## VO(PO4) [P42/mbc]
r2SCAN meta-GGA results
m* of holes parallel to the (001) plane: 26 m_0
c-axis hole effective mass: 2.9 m_0

## AuInRh$_{2}$Sc$_{4}$ [R$\bar{3}$m, No. 166]
r2SCAN meta-GGA results
Im ε$_{inter}$ at ħω = 0.5 eV: 70
Im ε$_{inter}$ at ħω = 0.75 eV: 31
Im ε$_{inter}$ at ħω = 1 eV: 14
Im ε$_{inter}$ at ħω = 1.25 eV: 8.8
Im ε$_{inter}$ at ħω = 1.5 eV: 7.2
Im ε$_{inter}$ at ħω = 2 eV: 6.2

## Y8ZnP3Te4 [R-3m]
r2SCAN+rVV10 results
theoretical E$_{g}$ (with SOC): 0.00 eV

## Cs$_{3}$LaPu$_{2}$Se$_{6}$ [C2/m, No. 12]
r2SCAN+rVV10 results
magnetic moment: 0.00 Bohr magnetons per atom

## Ca$_{2}$Ir$_{12}$P$_{7}$ [P$\bar{3}$, No. 147]
r2SCAN meta-GGA results
Im ε$_{inter}$ at ħω = 3 eV: 19
Im ε$_{inter}$ at ħω = 5 eV: 9.9

## Cu$_{2}$GaSSe$_{2}$ [Cc, No. 9]
r2SCAN meta-GGA results
size of the S NMR quadrupolar coupling C$_{Q}$: 9.39 MHz
highest zero-field quadrupole resonance frequency of the S nuclei: 4.71 MHz

## Al$_{4}$BaS$_{7}$ [Pmn2$_{1}$, No. 31]
HSE06 hybrid DFT results
theoretical minimum vertical gap between the valence and conduction bands: 4.36 eV
theoretical E$_{g}$ (with SOC): 4.15 eV

## CrMn$_{3}$Rh$_{12}$ [P4/mmm, No. 123]
r2SCAN meta-GGA results
average Bader charge of Cr: 1.05 e
average Bader charge of Mn: 0.91 e
average Bader charge of Rh: -0.32 e